- NbSiCl8 in C2/m, #12: HSE calculated band gap 2.2 eV
- AgPbI3 in R-3: r2SCAN+rVV10 volume per atom 38 Å^3/atom
- MoSCl in F-43m, #216: rev-vdW-DF2 volume per atom 19 Å^3/atom
- CrAsO4 in I41md, #109, start: r²SCAN: spin-polarised G₀W₀@r2SCAN r²SCAN-based G₀W₀ offset of the lowest unoccupied d level above the conduction band edge 1.44 eV